Computed values

Crystal; Space group; System; Theory; Result
B8O; Cm; holes; r2SCAN with spin–orbit coupling; "S (900 K, doping 1e+18 cm⁻³) 659 μV K⁻¹; S (900 K, doping 1e+19 cm⁻³) 463 μV K⁻¹; S (900 K, doping 1e+20 cm⁻³) 287 μV K⁻¹; S (900 K, doping 1e+21 cm⁻³) 168 μV K⁻¹"
BaGaSnH; P3m1; holes; HSE06 with spin–orbit coupling; "S (900 K, doping 1e+18 cm⁻³) 344 μV K⁻¹; S (900 K, doping 1e+19 cm⁻³) 288 μV K⁻¹; S (900 K, doping 1e+20 cm⁻³) 155 μV K⁻¹"